Computed values

formula	case	theory	remark	result
gaseous ReCl4	name: rhenium tetrachloride	ωB97M-V//ωB97X-D3(BJ)	not checked against measurements	vertical ionization energy 8.94 eV; adiabatic ionization energy 8.37 eV; vertical electron affinity 2.75 eV; adiabatic electron affinity 3.66 eV; anion vertical detachment energy 4.55 eV
gaseous CHFBr	name: bromofluoromethyl radical	ωB97M-V//ωB97X-D3(BJ)	not checked against measurements	vertical ionization energy 8.99 eV; vertical electron affinity 0.24 eV; adiabatic electron affinity 1.39 eV; anion vertical detachment energy 2.62 eV
gaseous Ta(NMe2)2	name: bis(dimethylamido)tantalum	PBE0-D3(BJ)//ωB97X-D3(BJ)	not checked against measurements	vertical ionization energy 5.63 eV; adiabatic electron affinity 0.13 eV; anion vertical detachment energy 0.34 eV
gaseous SiMe3(CH2Ph)	name: (benzyl)trimethylsilane	B2GP-PLYP-D3(BJ)//ωB97X-D3(BJ)	not checked against measurements	vertical ionization energy 8.39 eV; adiabatic ionization energy 7.99 eV
gaseous NiPr2	name: diisopropylaminyl radical	ωB97M-V//ωB97X-D3(BJ)	not checked against measurements	vertical ionization energy 8.64 eV; adiabatic ionization energy (the cation is rearranged) 5.09 eV; vertical electron affinity 0.46 eV; anion vertical detachment energy 0.86 eV
gaseous Zn(OH)(iPr-amd)	name: (N,N'-diisopropylacetamidinato)(hydroxo)zinc	B2GP-PLYP-D3(BJ)//ωB97X-D3(BJ)	not checked against measurements	vertical ionization energy 7.69 eV; adiabatic ionization energy 7.48 eV
gaseous V(NMe2)2	name: bis(dimethylamido)vanadium	PBE0-D3(BJ)//ωB97X-D3(BJ)	not checked against measurements	vertical ionization energy 6.41 eV; adiabatic ionization energy 6.00 eV; vertical electron affinity 0.05 eV
gaseous BH(OiPr)	name: hydrido(isopropoxo)boron	ωB97M-V//ωB97X-D3(BJ)	not checked against measurements	vertical ionization energy 7.58 eV; adiabatic ionization energy 5.86 eV; adiabatic electron affinity 0.16 eV; anion vertical detachment energy 0.47 eV
gaseous Cu(OMe)2	name: dimethoxocopper	r2SCAN-D4//ωB97X-D3(BJ)	not checked against measurements	vertical ionization energy 8.82 eV
gaseous Ag(PF3)	name: (trifluorophosphine)silver	PBE0-D3(BJ)//ωB97X-D3(BJ)	not checked against measurements	vertical ionization energy 7.10 eV; adiabatic ionization energy 6.51 eV; vertical electron affinity 1.13 eV; adiabatic electron affinity 1.44 eV; anion vertical detachment energy 1.57 eV
gaseous MoO2(Me-amd)	name: (N,N'-dimethylacetamidinato)dioxomolybdenum	r2SCAN-D4//ωB97X-D3(BJ)	not checked against measurements	vertical ionization energy 7.44 eV; adiabatic ionization energy 7.12 eV; vertical electron affinity 0.54 eV; adiabatic electron affinity 0.97 eV; anion vertical detachment energy 1.18 eV
gaseous c-C4H7F	name: fluorocyclobutane	CCSD(T)//ωB97X-D3(BJ)	-	vertical ionization energy 11.40 eV; adiabatic ionization energy 10.02 eV
gaseous SiCl2(NiPr2)	name: dichloro(diisopropylamido)silicon	B2GP-PLYP-D3(BJ)//ωB97X-D3(BJ)	not checked against measurements	vertical ionization energy 7.41 eV; adiabatic ionization energy 6.31 eV; vertical electron affinity 1.03 eV; adiabatic electron affinity 2.24 eV; anion vertical detachment energy 3.09 eV
gaseous SnCl3(OMe)	name: trichloro(methoxo)tin	PBE0-D3(BJ)//ωB97X-D3(BJ)	not checked against measurements	vertical ionization energy 10.69 eV; adiabatic ionization energy 9.79 eV; vertical electron affinity 1.00 eV; adiabatic electron affinity 2.29 eV; anion vertical detachment energy 3.43 eV
gaseous ZrMe4	name: tetramethylzirconium	B2GP-PLYP-D3(BJ)//ωB97X-D3(BJ)	not checked against measurements	vertical ionization energy 9.28 eV; adiabatic ionization energy 8.53 eV; adiabatic electron affinity 0.00 eV; anion vertical detachment energy 0.57 eV
gaseous InCl2(OEt)	name: dichloro(ethoxo)indium	ωB97M-V//ωB97X-D3(BJ)	not checked against measurements	vertical ionization energy 10.24 eV; vertical electron affinity 0.71 eV; adiabatic electron affinity 2.11 eV; anion vertical detachment energy 3.27 eV
gaseous MoCl4	name: molybdenum tetrachloride	r2SCAN-D4//ωB97X-D3(BJ)	not checked against measurements	vertical ionization energy 8.70 eV; adiabatic ionization energy 8.61 eV; vertical electron affinity 1.71 eV; adiabatic electron affinity 2.51 eV; anion vertical detachment energy 3.07 eV
gaseous InCl2(StBu)	name: (tert-butanethiolato)dichloroindium	B2GP-PLYP-D3(BJ)//ωB97X-D3(BJ)	not checked against measurements	vertical ionization energy 9.38 eV; adiabatic ionization energy 8.91 eV; vertical electron affinity 0.64 eV; adiabatic electron affinity 1.91 eV; anion vertical detachment energy 3.03 eV
gaseous Sb(SH)	name: (sulfanyl)antimony	ωB97M-V//ωB97X-D3(BJ)	not checked against measurements	vertical ionization energy 7.92 eV; adiabatic ionization energy 7.86 eV; vertical electron affinity 1.39 eV; adiabatic electron affinity 1.45 eV; anion vertical detachment energy 1.47 eV
gaseous AlBr3	name: aluminium tribromide	PBE0-D3(BJ)//ωB97X-D3(BJ)	-	vertical ionization energy 10.40 eV; adiabatic ionization energy 10.26 eV
gaseous AlH2(OiPr)	name: dihydrido(isopropoxo)aluminium	PBE0-D3(BJ)//ωB97X-D3(BJ)	not checked against measurements	vertical ionization energy 10.01 eV; adiabatic ionization energy 9.25 eV; adiabatic electron affinity 0.26 eV; anion vertical detachment energy 1.03 eV
gaseous Zn(SH)	name: (sulfanyl)zinc	ωB97M-V//ωB97X-D3(BJ)	not checked against measurements	vertical ionization energy 8.17 eV; adiabatic ionization energy 8.11 eV; vertical electron affinity 1.56 eV; adiabatic electron affinity 1.76 eV; anion vertical detachment energy 2.01 eV
gaseous ZrF4(NHMe2)	name: (dimethylamine)tetrafluorozirconium	r2SCAN-D4//ωB97X-D3(BJ)	not checked against measurements	vertical ionization energy 10.65 eV; adiabatic ionization energy (the cation is in loosely held pieces) 8.63 eV
gaseous ZrCl2(NEtMe)	name: dichloro(ethylmethylamido)zirconium	PBE0-D3(BJ)//ωB97X-D3(BJ)	not checked against measurements	vertical ionization energy 6.86 eV; adiabatic ionization energy (the cation is rearranged) 6.54 eV; vertical electron affinity 0.59 eV; adiabatic electron affinity 0.66 eV; anion vertical detachment energy 0.72 eV
gaseous CuH	name: copper monohydride	PBE0-D3(BJ)//ωB97X-D3(BJ)	not checked against measurements	vertical ionization energy 9.38 eV; adiabatic ionization energy 9.37 eV; vertical electron affinity 0.43 eV; adiabatic electron affinity 0.46 eV; anion vertical detachment energy 0.50 eV
gaseous Y(OMe)2	name: dimethoxoyttrium	CCSD(T)//ωB97X-D3(BJ)	not checked against measurements	vertical ionization energy 5.58 eV; adiabatic ionization energy 5.50 eV; vertical electron affinity 0.87 eV; adiabatic electron affinity 0.94 eV; anion vertical detachment energy 0.96 eV
gaseous IrO2F2	name: difluorodioxoiridium	PBE0-D3(BJ)//ωB97X-D3(BJ)	not checked against measurements	vertical ionization energy 11.07 eV; adiabatic ionization energy 10.80 eV; vertical electron affinity 2.74 eV; adiabatic electron affinity 4.23 eV
gaseous Ti(CH2SiMe3)Cl3	name: trichloro(trimethylsilylmethyl)titanium	ωB97M-V//ωB97X-D3(BJ)	not checked against measurements	vertical ionization energy 9.98 eV; vertical electron affinity 1.90 eV; adiabatic electron affinity 2.52 eV; anion vertical detachment energy 2.98 eV
gaseous RuOBr2	name: dibromooxoruthenium	B2GP-PLYP-D3(BJ)//ωB97X-D3(BJ)	not checked against measurements; a ground state's spin is unsure; spin-contaminated	vertical ionization energy 9.48 eV; adiabatic ionization energy 9.40 eV
gaseous CdS	name: cadmium monosulfide	ωB97M-V//ωB97X-D3(BJ)	not checked against measurements	vertical ionization energy 8.12 eV; adiabatic ionization energy 8.06 eV; vertical electron affinity 2.31 eV; adiabatic electron affinity 2.37 eV; anion vertical detachment energy 2.39 eV
gaseous Rh(O2CH)3	name: tris(formato)rhodium	B2GP-PLYP-D3(BJ)//ωB97X-D3(BJ)	not checked against measurements	vertical ionization energy 9.53 eV; adiabatic ionization energy 9.43 eV; vertical electron affinity 0.82 eV; adiabatic electron affinity 2.48 eV; anion vertical detachment energy 4.18 eV
gaseous Y(EtCp)	name: (ethylcyclopentadienyl)yttrium	r2SCAN-D4//ωB97X-D3(BJ)	not checked against measurements; a ground state's spin is unsure	vertical ionization energy 5.04 eV; adiabatic ionization energy (the cation is rearranged) 4.74 eV; vertical electron affinity 0.82 eV; adiabatic electron affinity 0.89 eV